DFT results

- TiW2AgAl5 [Fmm2], (010) surface, 13.5 Å film: r²SCAN+rVV10 DOS near E_F (about ±0.2 eV) 0.623 states/eV per atom
- Mn2ReCdGe2 [Cccm]: HSE formation energy from the elements 0.2 eV atom⁻¹